SiO2 [Cc] (+3.6% shear strain between [100] and [010]) was studied in DFT-PBEsol, where its energy relative to the unstrained cell equals 1.261 meV/atom and its shear stress equals 0.816 GPa. Within DFT-PBEsol, AlIn2Ga3As6 [P31m] ([11-20], [0001] shear strain component = +4.5%) is found to have an energy relative to the unstrained cell of 4.233 meV/atom and a shear stress of 1.226 GPa. Within DFT-PBEsol, a sheet of ordered W0.5Mo0.5S2 (+0.5% in-plane uniaxial strain perpendicular to the shortest lattice vector) is found to have an energy relative to the unstrained cell of 0.268 meV/atom and a uniaxial stress, positive in tension of 0.682 N/m. Within Stillinger-Weber (force field), a sheet of W2MoS4Se2 (in-plane strain: +1%, biaxial) is found to have an energy relative to the unstrained cell of 2.600 meV/atom and a mean in-plane stress, positive in tension of 1.389 N/m. orthorhombic ruthenium diboride (uniaxial strain ∥ [001]: -1%) was studied in MACE-MPA-0 (machine-learned potential), where its energy relative to the unstrained cell equals 1.690 meV/atom and its uniaxial stress, positive in tension equals -6.059 GPa. Na4CuPdF8 [P-1] (biaxially strained by +2.4% in the (001) plane) was studied in MACE-MPA-0+D3(BJ) (machine-learned potential), where its energy relative to the unstrained cell equals 3.087 meV/atom and its mean in-plane stress, positive in tension equals 1.511 GPa. EuTe [Fm-3m] (-1% uniaxial strain along [111]) was studied in PET-OMat-S (machine-learned potential), where its energy relative to the unstrained cell equals 0.445 meV/atom and its uniaxial stress, positive in tension equals -0.391 GPa. InGaN2 [P-4m2] (+1% biaxial strain in the (001) plane, other dimensions held) was studied in PBE+D4, where its energy relative to the unstrained cell equals 2.377 meV/atom and its mean in-plane stress, positive in tension equals 3.154 GPa. rock-salt calcium monosulfide (uniaxial strain ∥ [001]: -1%) was studied in WC (remark: doubtful: it includes the strain energy of another functional's geometry), where its energy relative to the unstrained cell equals -0.576 meV/atom. ordered TiPtSi0.5Ge0.5 [P-4m2] (uniaxial strain ∥ [100]: -2.4%) was studied in DFT-PBE, where its energy relative to the unstrained cell equals 5.760 meV/atom and its uniaxial stress, positive in tension equals -4.254 GPa. A sheet of CaSnO2 (in-plane strain: +0.8%, biaxial) was studied in DFT-PBE, where its energy relative to the unstrained cell equals 0.572 meV/atom and its mean in-plane stress, positive in tension equals 0.347 N/m. Mn2IrCo [C2/m] (biaxially strained by +1% in the (001) plane) was studied in PET-OMat-S (machine-learned potential) (remark: not the ground state), where its energy relative to the unstrained cell equals 1.768 meV/atom and its mean in-plane stress, positive in tension equals 1.993 GPa. Within PET-MAD-S 1.6 (machine-learned potential), Al4Ga3As7 [R3m] ([1-100], [0001] shear strain component = +2.25%) is found to have an energy relative to the unstrained cell of 1.324 meV/atom and a shear stress of 0.822 GPa. InGa2B2P5 [I-4m2] (biaxially strained by -1% in the (001) plane) was studied in PET-OMAD-S (machine-learned potential), where its energy relative to the unstrained cell equals 1.942 meV/atom and its mean in-plane stress, positive in tension equals -1.835 GPa. Within PET-OMAD-S+D3(BJ) (machine-learned potential), HfSnGe4Si2O16 [C2/m] ([001], [010] shear strain component = +4.5%) is found to have an energy relative to the unstrained cell of 7.830 meV/atom and a shear stress of 5.779 GPa. Within PET-OMat-S (machine-learned potential), a sheet of Ge2WCrTe6 (in-plane strain: +2.4%, biaxial) is found to have an energy relative to the unstrained cell of 9.023 meV/atom and a mean in-plane stress, positive in tension of 1.379 N/m. potassium hexabromoselenate(IV) [Fm-3m] (uniaxial strain ∥ [110]: -1%) was studied in PET-OMat-S (machine-learned potential), where its energy relative to the unstrained cell equals 0.159 meV/atom and its uniaxial stress, positive in tension equals -0.148 GPa. TaNi3 [Pmmn] (+1.5% uniaxial strain along [001], other dimensions held) was studied in EAM (force field), where its energy relative to the unstrained cell equals 2.204 meV/atom and its uniaxial stress, positive in tension equals 3.801 GPa. Within SevenNet-0 (machine-learned potential), alpha-strontium disilicide (biaxially strained by +0.75% in the (001) plane) is found to have an energy relative to the unstrained cell of -0.076 meV/atom and a mean in-plane stress, positive in tension of -0.084 GPa. Within MACE-MPA-0+D3(BJ) (machine-learned potential), In4Ga2P3Sb3 [Cm] (+1.6% biaxial strain in the (001) plane, other dimensions held) is found to have an energy relative to the unstrained cell of 5.393 meV/atom and a mean in-plane stress, positive in tension of 1.878 GPa. A sheet of ordered Hf0.75Zr0.25Se2 (uniaxial ε = +6% along the shortest lattice translation) was studied in PET-MAD-S 1.6 (machine-learned potential), where its energy relative to the unstrained cell equals 26.37 meV/atom and its uniaxial stress, positive in tension equals 3.341 N/m. delafossite CuRhO2 [R-3m] ([0001], [1-100] shear strain component = +1.5%) was studied in DFT-PBEsol, where its energy relative to the unstrained cell equals 0.219 meV/atom and its shear stress equals 0.405 GPa. Lu2GaScO6 [P-6m2] (uniaxial strain ∥ [1-100]: +4.5%) was studied in PET-MAD-S 1.6 (machine-learned potential), where its energy relative to the unstrained cell equals 13.82 meV/atom and its uniaxial stress, positive in tension equals 7.889 GPa. ordered AlP0.25Sb0.75 [Pmm2] (biaxially strained by +2% in the (001) plane) was studied in DFT-PBEsol, where its energy relative to the unstrained cell equals 5.595 meV/atom and its mean in-plane stress, positive in tension equals 1.655 GPa.